DFT results

r2SCAN+U run on Y₄MgV₃O₁₂ (yttrium magnesium vanadium oxide) [P1̄] finished: energy offset ΔE to the next same-spin valence band = 0.00 eV
r2SCAN run on La₂Nb₃Si₄ (lanthanum niobium silicide) [P2₁/c] finished: average Bader volume of La = 20.7 Å3, average Bader volume of Nb = 17.0 Å3, average Bader volume of Si = 20.9 Å3
r2SCAN run on Zr3TiSn [P21/c] finished: DOS(EF) = 0.83 per eV per atom
r2SCAN run on KTl₃Mo₂O₈ (potassium thallium molybdenum oxide) [P3̄m1] finished: theoretical smallest direct band-gap energy Eg,dir = 3.83 eV, theoretical E_gap with SO coupling = 3.40 eV